Ra$_3$Ti$_2$O$_7$ [#139]
functional: DFT (r2SCAN)
average net Bader charge per Ra atom: 1.59 e
average net Bader charge per Ti atom: 2.30 e
average net Bader charge per O atom: -1.34 e

In$_2$GaSn [#225]
functional: DFT (r2SCAN)
average net Bader charge per In atom: 0.12 e
average net Bader charge per Ga atom: -0.08 e
average net Bader charge per Sn atom: -0.16 e